Calculated properties

Al5Sb4Bi (space group I-4m2); GGA-PBE; ρ_calc: 4.489 g/cm³; mean nearest-neighbor separation: 2.708 Å; a-axis lattice constant: 4.434 Å; c: 31.27 Å; average Al-site bond length (4 nearest neighbors): 2.713 Å
LiBiZr2O6 (space group #123); GGA-PBE; ρ_calc: 5.839 g/cm³; mean nearest-neighbor separation: 2.223 Å; a-axis lattice constant: 4.109 Å; c: 8.325 Å; average Zr-site bond length (6 nearest neighbors): 2.076 Å
Li2YTe2F (space group #65); GGA-PBEsol; ρ_calc: 3.993 g/cm³; mean nearest-neighbor separation: 2.600 Å; a-axis lattice constant: 7.918 Å; length of lattice vector b: 9.167 Å; c: 4.319 Å; average Li-site bond length (6 nearest neighbors): 2.992 Å
Ga5P3As2 (space group #8); GGA-PBEsol; ρ_calc: 4.661 g/cm³; mean nearest-neighbor separation: 2.371 Å; a-axis lattice constant: 12.95 Å; length of lattice vector b: 3.909 Å; c: 9.564 Å; angle between the a and c axes of the conventional cell: 119.5 °
HfVN2 (space group #187); GGA-PBE; ρ_calc: 10.45 g/cm³; mean nearest-neighbor separation: 2.147 Å; a-axis lattice constant: 2.969 Å; c: 5.361 Å; average V-site bond length (6 nearest neighbors): 2.116 Å
Fe3AuNi8 (space group Pmmm); GGA-PBEsol; ρ_calc: 10.28 g/cm³; mean nearest-neighbor separation: 2.463 Å; a-axis lattice constant: 3.535 Å; length of lattice vector b: 3.569 Å; c: 10.67 Å; average Au-site bond length (12 nearest neighbors): 2.583 Å
CoTiAl (space group #107); GGA-PBEsol; ρ_calc: 5.588 g/cm³; mean nearest-neighbor separation: 2.483 Å; a-axis lattice constant: 2.816 Å; c: 10.03 Å; average Ti-site bond length (14 nearest neighbors): 2.795 Å
Cs2PbGeI6 (space group #225); GGA-PBEsol; ρ_calc: 4.924 g/cm³; mean nearest-neighbor separation: 3.210 Å; a-axis lattice constant: 12.08 Å; average I-site bond length (2 nearest neighbors): 3.020 Å
InGaSbAs (space group #156); GGA-PBE; ρ_calc: 5.266 g/cm³; mean nearest-neighbor separation: 2.657 Å; a-axis lattice constant: 4.372 Å; c: 7.263 Å; average Sb-site bond length (4 nearest neighbors): 2.760 Å
tellurium (space group #221), (001) biaxial strain, ε = +2%; DFT-LDA; ρ_calc: 6.645 g/cm³; mean nearest-neighbor separation: 3.109 Å; shortest Te nearest-neighbour distance: 3.109 Å; longest center-to-vertex distance in the Te coordination polyhedron: 3.203 Å; εzz (z normal to the (001) plane): -1.000 % [observed: unstrained Te (metallic, P3121): density 6.25 g/cm³ (293 K)]
ZrRu2N3 (space group I4/mmm); GGA-PBE; ρ_calc: 8.710 g/cm³; mean nearest-neighbor separation: 2.109 Å; a-axis lattice constant: 3.087 Å; c: 13.42 Å; average Ru-site bond length (6 nearest neighbors): 2.176 Å
half-Heusler ScPdSb; GGA-PBE; ρ_calc: 6.987 g/cm³; mean nearest-neighbor separation: 2.763 Å; a-axis lattice constant: 6.380 Å; average Pd-site bond length (8 nearest neighbors): 2.763 Å
NaCl-type tin selenide; rev-vdW-DF2; ρ_calc: 6.000 g/cm³; mean nearest-neighbor separation: 3.013 Å; a-axis lattice constant: 6.026 Å; shortest interatomic distance involving Sn: 3.013 Å [observed: a = 6.02 Å (cF8); SnSe (Pnma): density 6.179 g/cm³]
Li2BiNbS6 (space group R3); GGA-PBE; ρ_calc: 3.989 g/cm³; mean nearest-neighbor separation: 2.460 Å; a-axis lattice constant: 6.402 Å; c: 17.88 Å; average Bi-site bond length (6 nearest neighbors): 2.789 Å
RhCu2 (space group I4/mmm); GGA-PBE; ρ_calc: 9.939 g/cm³; mean nearest-neighbor separation: 2.583 Å; a-axis lattice constant: 2.655 Å; c: 10.90 Å; average Rh-site bond length (12 nearest neighbors): 2.647 Å
Al3AsSb2 (space group #119); r²SCAN; ρ_calc: 4.063 g/cm³; mean nearest-neighbor separation: 2.584 Å; a-axis lattice constant: 4.256 Å; c: 18.02 Å; average Al-site bond length (4 nearest neighbors): 2.606 Å
FeAlNSb (space group P3m1); GGA-PBE; ρ_calc: 5.664 g/cm³; mean nearest-neighbor separation: 2.059 Å; a-axis lattice constant: 3.074 Å; c: 7.832 Å; average Sb-site bond length (4 nearest neighbors): 2.953 Å
TiNb3Si2C6 (space group #156); r²SCAN; ρ_calc: 4.934 g/cm³; mean nearest-neighbor separation: 1.988 Å; a-axis lattice constant: 3.271 Å; c: 16.52 Å; average Ti-site bond length (4 nearest neighbors): 2.036 Å
lead metastannate (space group #160); GGA-PBE; ρ_calc: 8.614 g/cm³; mean nearest-neighbor separation: 2.137 Å; a-axis lattice constant: 5.865 Å; c: 7.258 Å; average Sn-site bond length (3 nearest neighbors): 2.053 Å [observed: PbSnO3 (phase not stated): density 8.1 g/cm³]
InTlAlAs3 (space group #8); r²SCAN; ρ_calc: 5.840 g/cm³; mean nearest-neighbor separation: 2.529 Å; a-axis lattice constant: 14.07 Å; length of lattice vector b: 4.240 Å; c: 6.017 Å; angle between the a and c axes of the conventional cell: 115.3 °
PbHgSe2 (space group #115); GGA-PBE; ρ_calc: 6.570 g/cm³; mean nearest-neighbor separation: 2.799 Å; a-axis lattice constant: 4.641 Å; c: 6.640 Å; average Pb-site bond length (4 nearest neighbors): 2.975 Å
HgAgBrI (space group P3m1), at 6 GPa; PBE+D3(BJ); ρ_calc: 8.610 g/cm³; mean nearest-neighbor separation: 2.814 Å; shortest Hg nearest-neighbour distance: 2.813 Å; volume change: -16.01 %
MgRh2Sn (space group Fm-3m); GGA-PBE; ρ_calc: 9.077 g/cm³; mean nearest-neighbor separation: 2.747 Å; a-axis lattice constant: 6.343 Å; average Rh-site bond length (8 nearest neighbors): 2.747 Å
SiGeO4 (space group #30); GGA-PBE; ρ_calc: 5.242 g/cm³; mean nearest-neighbor separation: 1.798 Å; a-axis lattice constant: 4.688 Å; length of lattice vector b: 4.246 Å; c: 5.242 Å; average Si-site bond length (6 nearest neighbors): 1.821 Å
indium monotelluride (space group #160); PBE+D3(BJ); ρ_calc: 5.722 g/cm³; mean nearest-neighbor separation: 2.825 Å; a-axis lattice constant: 4.324 Å; c: 26.07 Å; average Te-site bond length (3 nearest neighbors): 2.862 Å [observed: InTe (I4/mcm): density 6.29 g/cm³ (298 K)]
BiGaSe2Te (space group R3m); PBE+D3(BJ); ρ_calc: 7.056 g/cm³; mean nearest-neighbor separation: 2.797 Å; a-axis lattice constant: 4.043 Å; c: 28.14 Å; average Bi-site bond length (6 nearest neighbors): 2.947 Å
HfGe2WO8 (space group #35); GGA-PBEsol; ρ_calc: 8.161 g/cm³; mean nearest-neighbor separation: 1.943 Å; a-axis lattice constant: 6.452 Å; length of lattice vector b: 6.458 Å; c: 6.208 Å; average Hf-site bond length (6 nearest neighbors): 2.066 Å
NaLiSe (space group F-43m), -0.75% biaxial strain in the (001) plane; GGA-PBE; ρ_calc: 2.671 g/cm³; mean nearest-neighbor separation: 2.802 Å; shortest Na nearest-neighbour distance: 2.802 Å; longest center-to-vertex distance in the Na coordination polyhedron: 2.802 Å; εzz (z normal to the (001) plane): 0.452 %
FeAuSi2 (space group #31); GGA-PBE; ρ_calc: 8.933 g/cm³; mean nearest-neighbor separation: 2.378 Å; a-axis lattice constant: 3.354 Å; length of lattice vector b: 5.558 Å; c: 6.162 Å; average Fe-site bond length (10 nearest neighbors): 2.637 Å
ZnPbSn2O6 (space group #8); GGA-PBE; ρ_calc: 5.952 g/cm³; mean nearest-neighbor separation: 2.056 Å; a-axis lattice constant: 14.12 Å; length of lattice vector b: 3.288 Å; c: 8.272 Å; angle between the a and c axes of the conventional cell: 118.3 °
STiO4 (space group Cmmm); GGA-PBEsol; ρ_calc: 3.966 g/cm³; mean nearest-neighbor separation: 1.918 Å; a-axis lattice constant: 6.367 Å; length of lattice vector b: 6.459 Å; c: 2.931 Å; average S-site bond length (6 nearest neighbors): 1.920 Å
Ga2ScB3P6 (space group P3m1); GGA-PBE; ρ_calc: 3.383 g/cm³; mean nearest-neighbor separation: 2.136 Å; a-axis lattice constant: 3.491 Å; c: 18.73 Å; average distance from the P site to the atoms in its nearest-neighbour shell: 2.221 Å